Within r²SCAN+rVV10, rhombohedral NaLa6OsI12 (R-3, No. 148) is found to have a vibrational Helmholtz energy A_vib at 50 K of 13 meV per atom, a vibrational Helmholtz energy A_vib at 100 K of 3 meV per atom, a vibrational Helmholtz energy A_vib at 200 K of -32 meV per atom, a vibrational Helmholtz energy A_vib at 298 K of -80 meV per atom, a vibrational Helmholtz energy A_vib at 600 K of -270 meV per atom and a vibrational Helmholtz energy A_vib at 1000 K of -583 meV per atom.

Nb2CP (P63/mmc) was studied in r²SCAN, where its vibrational Helmholtz energy A_vib at 50 K equals 60 meV per atom, its vibrational Helmholtz energy A_vib at 100 K equals 58 meV per atom, its vibrational Helmholtz energy A_vib at 200 K equals 50 meV per atom, its vibrational Helmholtz energy A_vib at 298 K equals 33 meV per atom, its vibrational Helmholtz energy A_vib at 600 K equals -56 meV per atom and its vibrational Helmholtz energy A_vib at 1000 K equals -231 meV per atom.